DFT results

* CaSbTeY (P4/mmm, #123): r2SCAN+rVV10 crystal density 5.14 g/cc, energy relative to competing phases 55 meV per atom, E_coh 4.58 eV atom⁻¹, electronic DOS g(E_F) 0.01 per eV per atom
* sodium tetrafluoridobromate(III) (I-4, #82): r2SCAN crystal density 2.74 g/cc, energy relative to competing phases 62 meV per atom, E_coh 2.59 eV atom⁻¹
* BaO5Ra4 (R-3m, #166): r2SCAN+rVV10 crystal density 8.46 g/cc, energy relative to competing phases 0 meV per atom, E_coh 4.97 eV atom⁻¹
* AsIn4P2Sb (I-42m, #121): r2SCAN+rVV10 crystal density 5.28 g/cc, energy relative to competing phases 30 meV per atom, E_coh 3.23 eV atom⁻¹
* B2C2MgO12Sn2 (R-3, #148): r2SCAN+rVV10 crystal density 4.25 g/cc, E_coh 5.81 eV atom⁻¹
* LiCuO2 (P-4m2): r2SCAN+U crystal density 4.35 g/cc, energy relative to competing phases 49 meV per atom
* AlNaP2Sn (P3m1, #156): r2SCAN+rVV10 crystal density 3.12 g/cc, E_coh 3.57 eV atom⁻¹
* GaB4As5 (I-4m2): r2SCAN+rVV10 crystal density 5.33 g/cc, energy relative to competing phases 118 meV per atom, E_coh 4.42 eV atom⁻¹
* Ga3SnRu4(BO3)8 (P-1): r2SCAN crystal density 5.50 g/cc, E_coh 5.87 eV atom⁻¹, electronic DOS g(E_F) 0.089 per eV per atom
* Bi3Ga5O12 (Pm): r2SCAN crystal density 7.34 g/cc, energy relative to competing phases 20 meV per atom, E_coh 4.54 eV atom⁻¹
* BaOs2Si2 (I4/mmm, #139): r2SCAN crystal density 9.30 g/cc, energy relative to competing phases 77 meV per atom, E_coh 5.99 eV atom⁻¹, electronic DOS g(E_F) 0.39 per eV per atom
* AsPd6S (P2_1/c, #14): HSE06 crystal density 9.93 g/cc, energy relative to competing phases 17 meV per atom
* La6O12W (R-3, #148): r2SCAN crystal density 6.59 g/cc, energy relative to competing phases -14 meV per atom, E_coh 6.96 eV atom⁻¹
* rock-salt titanium(III) nitride, no spin: r2SCAN crystal density 5.42 g/cc, E_coh 6.68 eV atom⁻¹, electronic DOS g(E_F) 0.407 per eV per atom [expt.: TiN (cubic, Fm-3m): density 5.4 g/cm³ (293 K); TiN (rock-salt, Fm-3m): cohesive energy 6.7 eV per atom]
* As4CsGeNb3 (P6/mmm, #191), no spin: r2SCAN+rVV10 crystal density 5.77 g/cc, E_coh 4.61 eV atom⁻¹, electronic DOS g(E_F) 0.21 per eV per atom
* potassium strontium orthophosphate (Pnma, #62): r2SCAN crystal density 3.75 g/cc, energy relative to competing phases -40 meV per atom, E_coh 5.39 eV atom⁻¹
* O21TaTcW5 (P1, #1): r2SCAN crystal density 6.46 g/cc, energy relative to competing phases 15 meV per atom, E_coh 6.31 eV atom⁻¹
* Au11Bi6ReSb12Te6 (P-3, #147): r2SCAN crystal density 10.17 g/cc, energy relative to competing phases 85 meV per atom, E_coh 2.88 eV atom⁻¹, electronic DOS g(E_F) 0.41 per eV per atom
* MoO6W (P2_1/m, #11): r2SCAN+rVV10 crystal density 5.79 g/cc, energy relative to competing phases 84 meV per atom, E_coh 6.06 eV atom⁻¹, electronic DOS g(E_F) 0.11 per eV per atom
* A15 Mo3Si (Pm-3n): r2SCAN crystal density 9.00 g/cc, energy relative to competing phases -63 meV per atom, E_coh 5.72 eV atom⁻¹, electronic DOS g(E_F) 0.44 per eV per atom [expt.: density 8.9 g/cm³ (A15)]
* AsRu6Ta6Te23 (Cm, #8): r2SCAN crystal density 7.96 g/cc, energy relative to competing phases 18 meV per atom, electronic DOS g(E_F) 0.14 per eV per atom
* Ba3Pb6Se7Te2 (P-31m, #162): r2SCAN+rVV10 crystal density 6.99 g/cc, energy relative to competing phases 25 meV per atom, E_coh 3.91 eV atom⁻¹
* Br6Cl26Mg15Os (C2/m, #12): r2SCAN+rVV10 crystal density 2.99 g/cc, energy relative to competing phases 32 meV per atom, E_coh 3.63 eV atom⁻¹
* CoIrMg (Cmcm, #63): r2SCAN crystal density 10.49 g/cc, E_coh 4.74 eV atom⁻¹, electronic DOS g(E_F) 0.596 per eV per atom